Computed values

The (100) face of rutile (TiO2) (t_film = 11.5 Å) was studied in LDA (remark: doubtful: it includes the strain energy of another functional's geometry), where its γ_surf equals 1.1 J/m^2. Measurements on TiO2 (rutile, P42/mnm) find a mean surface energy of 2.2 J/m² (surface enthalpy). Within PBEsol, the (100) face of orthorhombic Mg6SiSnGe [Imm2] (t_film = 9.2 Å) (remark: doubtful: it includes the strain energy of another functional's geometry) is found to have a γ_surf of 0.7 J/m^2. Within LDA, the (111) face of face-centered cubic Ag (t_film = 7.2 Å) is found to have a γ_surf of 1.4 J/m^2. As measured, Ag (Fm-3m) has a mean surface energy of 1.14 J/m². The (11-20) face of rhombohedral Ge2SiC [R3m] (t_film = 5.3 Å) was studied in PBE (remark: doubtful: it includes the strain energy of another functional's geometry), where its γ_surf equals 0.7 J/m^2. The (010) face of orthorhombic FeNiB2 [Pmn21] (t_film = 5.1 Å) was studied in BLYP, where its γ_surf equals 1.8 J/m^2. Within r²SCAN, the (010) surface of Fe3CoPtNi [Amm2] (7.4 Å film) (remark: doubtful: it includes the strain energy of another functional's geometry) is found to have a γ_surf of 2.4 J/m^2. The (100) surface of WMoN [I-4m2] (8.5 Å film) was studied in PBE (remark: doubtful: it includes the strain energy of another functional's geometry), where its γ_surf equals 1.9 J/m^2. The (100) face of monoclinic Co6Pd [C2/m] (t_film = 3.9 Å) was studied in MACE-MPA-0 (machine-learned potential), where its γ_surf equals 2.6 J/m^2. Within PET-OMAD-S+D3(BJ) (machine-learned potential), the (110) face of γ-LiBO2 (t_film = 8.9 Å) is found to have a γ_surf of 1.3 J/m^2. Within PBE+D3(BJ), the (010) face of monoclinic SnGeO4 [P21/c] (t_film = 9.4 Å) (remark: doubtful: it includes the strain energy of another functional's geometry) is found to have a γ_surf of 1.3 J/m^2. The (11-20) surface of ThCu2 [P6/mmm] (10.8 Å film) was studied in r²SCAN+SOC (remark: doubtful: it includes the strain energy of another functional's geometry), where its γ_surf equals 1.6 J/m^2. The (001) face of anosovite-type Ta3N5 (t_film = 20.7 Å) was studied in PET-OMat-S (machine-learned potential), where its γ_surf equals 1.6 J/m^2. Within PBE, the (100) surface of MgGeO3 [C2/m] (18.5 Å film) (remark: doubtful: it includes the strain energy of another functional's geometry) is found to have a γ_surf of 0.2 J/m^2. Within PET-OMat-S (machine-learned potential), the (110) face of tetragonal CuPt [P4/mmm] (t_film = 7.8 Å) is found to have a γ_surf of 1.7 J/m^2. The (101) face of tetragonal RuCuAl4 [P4/mmm] (t_film = 6.7 Å) was studied in PBE (remark: doubtful: it includes the strain energy of another functional's geometry), where its γ_surf equals 1.3 J/m^2. Within PET-OMat-S (machine-learned potential), the (100) face of monoclinic CoNi2 [C2/m] (t_film = 18.0 Å) is found to have a γ_surf of 2.2 J/m^2. Within MACE-MPA-0 (machine-learned potential), the (110) face of tetragonal CoCuAl2 [P4/mmm] (t_film = 6.1 Å) is found to have a γ_surf of 1.5 J/m^2. Within PBEsol, the (0001) face of trigonal Pt2Ga3 [P-3m1] (t_film = 20.9 Å) is found to have a γ_surf of 1.3 J/m^2. The (001) face of orthorhombic Li2HOI [Pnma] (t_film = 6.5 Å) was studied in PBEsol, where its γ_surf equals 0.2 J/m^2. Within PET-MAD-S 1.6 (machine-learned potential), the (10-11) face of rhombohedral PtTe [R-3m] (t_film = 13.5 Å) is found to have a γ_surf of 0.8 J/m^2. The (110) face of tetragonal Pb3S2Se [I4/mmm] (t_film = 6.0 Å) was studied in LAK (remark: doubtful: it includes the strain energy of another functional's geometry), where its γ_surf equals 0.1 J/m^2. The (001) face of rutile SnO2 (t_film = 8.0 Å) was studied in PET-OMat-S+D3(BJ) (machine-learned potential), where its γ_surf equals 2.1 J/m^2. The (010) face of mohite (Cu2SnS3) (t_film = 5.8 Å) was studied in r²SCAN (remark: doubtful: it includes the strain energy of another functional's geometry), where its γ_surf equals 0.5 J/m^2. The (11-20) face of rhombohedral ZnSiN2 [R-3m] (t_film = 7.1 Å) was studied in PBE (remark: doubtful: the cell's symmetry or starting geometry may have kept it from a lower structure), where its γ_surf equals 2.0 J/m^2.